DFT results

At the rev-vdW-DF2 level, NbI5 adsorbed on Si-terminated NbSi2(10-12) precovered with 13.7 Si per nm² (1.53 nm² cell) (remark: the surface itself rearranges; the layer has a lower arrangement that the search missed) shows a d(Nb_ads–Si_surf), shortest of 2.65 Å, a d(I_ads–Si_surf), shortest of 2.59 Å and a longest niobium-iodine bond length in the adsorbate of 2.95 Å.